crystal & symmetry & case & functional & remark & result \\
\hline
VPt2Se4Te2 & C2/m & Cu_i (q = 0) center, 27 atoms per supercell, pure elements as reference & HSE06+D3(BJ) & doubtful: it includes the strain energy of another functional's geometry & defect formation enthalpy ΔHf -0.1 eV \\
Zn2Sn2GeO8 & C2/m & (100) facet, film 10.4 angstroms in thickness & PBEsol & - & CBM depth below vacuum 5.4 eV \\
beta-Ti3Au & Pm-3n & Nb substituting for Au, 1 in 8 & PBEsol & - & substitution energy E_sub 2.2 eV \\
δ′-SrSiO3 & - & Se_O center (site 3 of 6), site fraction 1/24 & HSE06 & - & substitution energy E_sub 5.0 eV \\
CdZnS2 & - & (110) film, about 10 Å thick ({21-30} on the underlying hexagonal axes), with Te for the outermost S & HISS & - & computed direct gap Eg,dir 2.582 eV \\
MgCdTe2 & Pmc21 & Bi_Mg center, site fraction 1/8 & PBEsol & doubtful: the moment doesn't fit the electron count, so bands are partly filled on this k-mesh & computed largest energy gap near the Fermi level 1.231 eV; computed HOMO-LUMO gap 0.000 eV \\
YInSe2 & R-3m & H_i (q = 0) center, 28 atoms per supercell, pure elements as reference & SevenNet-0 (machine-learned potential) & - & defect formation enthalpy ΔHf 0.5 eV \\
Ti2In5 & - & slab cut parallel to the (100) plane, approx. thickness 10 Å, Ga instead of the outermost In & PBEsol & - & work function 4.0 eV \\
Zr2MoGe2 & P4/mbm & (100) facet, film 6.8 angstroms in thickness & rev-vdW-DF2 & - & electronic density of states near the Fermi level (within about 0.2 eV) 1.032 states/eV per atom \\
Hf3Pt4Si4 & C2/m & - & mBEEF & - & electronic density of states near the Fermi level (within about 0.4 eV) 0.274 states/eV per atom \\
Pd4Te & P-421c & (001) facet, film 11.5 angstroms in thickness & rVV10 & doubtful: it includes the strain energy of another functional's geometry & surface formation energy 1.1 J/m2 \\
TaIr2RuSi2 & I4mm & - & PBEsol & - & bulk modulus B 291 GPa \\
Sr2AlNbO6 & Fm-3m & Cr_Nb center, site fraction 1/4 & HSE06 & - & computed HOMO-LUMO gap 1.880 eV; total magnetization of the cell 1 μ_B; largest atomic spin magnetic moment 1.084 μ_B \\
TiTaNb2C3 & R3m & (11-20) facet, film 7.8 angstroms in thickness & PBEsol & - & work function 3.7 eV \\
ZrPd5Ag2 & I4/mmm & (100) facet, film 4.0 angstroms in thickness & HSE06 & - & work function 4.5 eV \\
BiNbO4 & C2/c & (010) surface, 11.2 Å film & r2SCAN & - & surface formation energy 0.9 J/m2 \\
Rh4Pt5Zn & P4/mmm & (101) facet, film 8.1 angstroms in thickness & HISS & - & computed VBM–CBM gap 0.0 eV \\
ZrS2 & - & Se_S center in a sheet, 2.08% Se substitution & optB86b-vdW & - & ionization energy 6.6 eV \\
Y2CoNiB2N2 & P-4m2 & Cd_Co center, site fraction 1/4 & r2SCAN+rVV10 & - & electronic density of states near the Fermi level (within about 0.4 eV) 0.346 states/eV per atom \\
Sc2Rh6B & Fm-3m & (111) surface, 4.6 Å film & r2SCAN & - & surface formation energy 2.3 J/m2 \\
B5N3As2 & Cm & - & HSE06 & doubtful: it includes the strain energy of another functional's geometry & formation enthalpy -0.2 eV/atom \\
BeCd2O3 & Cmc21 & (110) facet, film 5.0 angstroms in thickness & HSE06 & - & computed VBM–CBM gap 2.5 eV \\
NbRh & P4/mmm & - & HSE06 & - & electronic density of states near the Fermi level (within about 0.4 eV) 0.720 states/eV per atom \\
MgZn3S2Te2 & Pm & - & WC & - & computed VBM–CBM gap 0.8 eV \\
Mg2In3GaO8 & R-3m & Vac_Ga (q = 0) center, 56-atom supercell & PBEsol+SOC & - & total magnetization of the cell 2.981 μ_B; largest atomic spin magnetic moment 0.273 μ_B; magnitude of the largest atomic orbital magnetic moment 0.001 μ_B \\
Pd4Au3Sn2 & C2/m & - & HISS & - & electronic density of states near the Fermi level (within about 0.2 eV) 0.226 states/eV per atom \\
Pt5NiGe4 & Amm2 & Vac_Pt (q = 0) center (site 3 of 3), 30-atom supercell & HSE06 & - & electronic density of states near the Fermi level (within about 0.4 eV) 0.302 states/eV per atom \\
MgZn2Se2S & Cm & - & HSE06 & - & strong-absorption onset (α = 10 μm⁻¹) 4.316 eV; R at 589 nm 15.94 %; n at 589 nm 2.329; extinction coefficient at 589 nm 0.000; n at 193 nm 3.087; extinction coefficient at 193 nm 1.692 \\
TiCrIrZn & F-43m & (110) facet, film 6.4 angstroms in thickness & r2SCAN & doubtful & surface formation energy 2.3 J/m2 \\
CsCl-type CoSi & Pm-3m & - & WC & - & electronic density of states near the Fermi level (within about 0.4 eV) 0.707 states/eV per atom; degree of spin polarisation around EF -35.29 %; largest atomic spin magnetic moment 0.472 μ_B \\
InGa2AlAs4 & Pmm2 & Vac_As (q = 0) center (next to 2 Al and 2 In), 32-atom supercell & PBEsol & doubtful: the moment doesn't fit the electron count, so bands are partly filled on this k-mesh & total magnetization of the cell 0.704 μ_B; largest atomic spin magnetic moment 0.069 μ_B \\
Co6NiAgCu4 & Cm & - & r2SCAN & - & Poisson's ratio νH in the Hill approximation 0.330; vL (polycrystal) 5.268 km s⁻¹; transverse wave speed cT in a polycrystalline solid 2.657 km s⁻¹; Debye temperature derived from elastic moduli 391.2 K \\